Computed values

Compound & Space group & System & Theory & Remark & Result \\
\hline
diamond-cubic Ge & Fd-3m & Bi on Ge's site next to S on Ge's site, at the measured lattice, charge -1, Cs symmetry, atom: the defect's S, with 2 Ge as neighbours & r2SCAN & - & on-site force constant along the stiffest axis (all other atoms fixed) 13.5 eV/Å²; middle eigenvalue of the on-site force-constant matrix with all other atoms held fixed 5.44 eV/Å²; on-site force constant along the softest direction (all other atoms fixed) 3.14 eV/Å² \\
gaseous BMe2(NH3) & - & name: amminedimethylboron & G0W0@ωB97X-D3(BJ)//ωB97X-D3(BJ) & not checked against measurements & negative of the energy of occupied level 1 relative to vacuum, counted from the highest, degenerate levels grouped 5.5 eV; negative of the energy of occupied level 2 relative to vacuum, counted from the highest, degenerate levels grouped 10.5 eV; negative of the energy of occupied level 3 relative to vacuum, counted from the highest, degenerate levels grouped 11.7 eV; negative of the energy of occupied level 4 relative to vacuum, counted from the highest, degenerate levels grouped 12.9 eV; negative of the energy of occupied level 5 relative to vacuum, counted from the highest, degenerate levels grouped 13.3 eV; negative of the energy of occupied level 6 relative to vacuum, counted from the highest, degenerate levels grouped 13.7 eV \\
theta-Al2O3 & C2/m & Ga on Al's site next to a vacancy of Al, charge -2, spin 1/2, on the Al site with 4 O at a mean 1.77 Å and the Al site with 4 O at a mean 1.77 Å, about C1 symmetry & HSE06 & - & spin population summed over all Al atoms -0.01 electrons; spin population summed over all Ga atoms 0.00 electrons; spin population summed over all O atoms 1.01 electrons \\
gas-phase reaction of Ti(CH$_3$)Cl$_3$ with CH$_3$CH(CH$_3$)OH to form Ti(CH$_3$CH(CH$_3$)O)(CH$_3$)Cl$_2$ by proton transfer and HCl elimination & - & - & ωB97X-D3(BJ) & - & entropy of activation at 298 K and 1 bar (singlet pathway, from separated reactants) -177.5 J/(mol K); zero-point energy of the singlet transition state relative to the separated reactants -10.0 kJ/mol \\
decomposition of Si$_2$H$_6$* to SiH$_3$SiH$_2$* + H* on Co/Si-terminated CoSi(100) preloaded with 1.9 (Cp)/nm² & - & 1.56 nm² of surface per periodic cell & rev-vdW-DF2 & this method missed its lab check on clean surfaces' barriers & reverse barrier height, E$_b$,rev, from products at infinite separation on the surface 0.67 eV; E$_{TS}$ − E(gas-phase reactant) -2.14 eV \\
gas-phase protolysis Ta(N(CH3)2)5 + CH3CH(CH3)OH → Ta(CH3CH(CH3)O)(N(CH3)2)4 + HN(CH3)2 & - & - & transition-state theory with Eckart tunneling on PW6B95-D3(BJ)//ωB97X-D3(BJ) & the same calculation in ωB97M-V missed its lab check on rates; overstated, as the saddle lies below the reactants & log10 of the high-pressure-limit rate constant (cm³ molecule⁻¹ s⁻¹) at 100 °C -14.1; log10 of the high-pressure-limit rate constant (cm³ molecule⁻¹ s⁻¹) at 200 °C -14.7; log10 of the high-pressure-limit rate constant (cm³ molecule⁻¹ s⁻¹) at 300 °C -15.1; log10 of the high-pressure-limit rate constant (cm³ molecule⁻¹ s⁻¹) at 400 °C -15.3 \\
amorphous indium gallium zinc oxide with an atomic ratio of In:Ga:Zn = 1:4:1 & - & H atom (neighbours Ga at 1.71 Å (which has 3 O), In at 1.87 Å (5 O); nearest O at 2.66 and 2.68 Å) at an O vacancy holding one H (charge +1; as H on metal; the missing O was bonded to 1 In, 1 Ga and 1 Zn; nearest metals Ga at 1.9 Å, In at 2.1 Å, Zn at 2.2 Å, Ga at 3.5 Å and Zn at 3.6 Å) & HSE06 on r2SCAN geometries & such values missed their lab check, which had only other elements; a learned potential made the glass & ²H quadrupole coupling constant C_Q 0.077 MHz; asymmetry parameter η of the electric field gradient tensor 0.15 \\
interstitial H near the interface of Si$_3$N$_4$ on the polar faces of Al$_{0.25}$Ga$_{0.75}$N & - & 0.1 Å into the amorphous Si3N4 from interface 2, the N face, (000-1), of Al0.25Ga0.75N against Si3N4, bonded to 1 N at charge +1, bonded to 1 Si at charge -1, Fermi level at the VBM of Al0.25Ga0.75N, against H2 molecules & r2SCAN & one site in one model; the H stays a proton, with its electrons on the stack's own atoms; not checked against measurements & defect formation energy E$_f$ for q = 0 0.27 eV \\
titanium at the coincidence-lattice interface between the (001) faces of W and TiN & - & 0.80 nm² of interface per solute atom, surface cell ratio 8:9, relative rotation 45°, residual TiN strain -0.2% / -0.2% & r2SCAN & not checked against measurements; an idealized interface, with no sites tried inside the TiN & segregation energy at the preferred site with respect to the substitutional position in bulk W (negative = exothermic) -0.34 eV \\
ScAl & Pm$\bar{3}$m, cubic & free-standing 0.48 nm thick (110) film, 2 atomic layers thick, [001] transport direction, T = 300 K & RPBE on rescaled r2SCAN geometries & not checked against measurements & ballistic conductance per width G/W at -0.2 eV relative to the Fermi level 3.13 G₀/nm; ballistic conductance per width G/W at -0.1 eV relative to the Fermi level 3.31 G₀/nm; ballistic conductance per width G/W at +0.1 eV relative to the Fermi level 4.11 G₀/nm; ballistic conductance per width G/W at +0.2 eV relative to the Fermi level 3.81 G₀/nm \\
GaAs(110) passivated with one OH group on every outermost Ga and one H atom on every outermost As & - & band of the torsion of OH bonded to Ga (one mode per cell) at the reacting site after the step O-H* + SiMe3(NMe2) → O-SiMe3* + HNMe2, cell covering 1.4 square nanometres & rev-vdW-DF2 & not checked against measurements; the product may have lower forms & absolute IR intensity A per cell (E-field perpendicular to the surface) 11 km/mol \\
a shorted capacitor of tetragonal (P4mm) BaTiO3 (001) between O-ended IrO2(110) electrodes & - & 11 cation planes thick, ending in BaO, rutile IrO2 strained to fit the film, single domain, polarity named as it started & r2SCAN+rVV10 & not checked against measurements & bulk value of the average out-of-plane cation–anion polar shift 0.14 Å \\
O vacancy near the interface of orthorhombic HfO$_2$(100) on amorphous Al$_2$O$_3$ & - & d = 5.1 Å from interface 2 into a-Al$_2$O$_3$, local coordination 3 × Al & r2SCAN & one site in one model; a lower structure may be missing; the same calculation in HSE06 missed its lab check & spacing of the (q/q−1) and (q+1/q) charge transition levels, U_eff = ε(q/q−1) − ε(q+1/q), at q = +1 0.08 eV \\
interstitial C near the interface of SiO2 on the polar faces of 4H-SiC (model 3) & - & 1.9 Å into the 4H-SiC from interface 1, the Si face, (0001), of 4H-SiC against SiO2, bonded to 1 C + 2 Si at charge +2, bonded to 4 Si at charge -2 & HSE06 & one site in one model; the defect moves or rebonds away from this site; its depth differs with its charge; this method missed its lab check & C$\bar{1}$3 Fermi-contact coupling constant of the atom with the highest spin density, charge state -1 58.9 MHz \\
unfunctionalized MgO(100) & - & ordered monolayer of the sulfonic acid C18H38O3S (R-SO3H → RSO3* + H*, R = octadecyl, H* on a surface anion), packing density 3.79 molecules/nm², 1 per supercell & optB88-vdW on rev-vdW-DF2 geometries & this kind of calculation missed its lab check; such changes were mostly too negative & surface-dipole contribution to the work function change on coating (vacuum-level step, no band bending) 0.85 eV \\
α-cristobalite SiO2(101) with 4.9 single silanols per nm² & - & band of the bend of OH bonded to Si (the higher in wavenumber of 2 such; one mode per cell) at the reacting site before the step O-Ru(EtCp)* + N2H4 → O-Ru(NHNH2)* + EtCpH (earlier: Ru(EtCp)(dmpd) binds at O-H and loses dmpd as Hdmpd; dmpd = 2,4-dimethylpentadienyl), 1.6 nm² cell & rev-vdW-DF2 & such values missed their lab check in r2SCAN+rVV10 & ν̃_harm 1041 cm-1 \\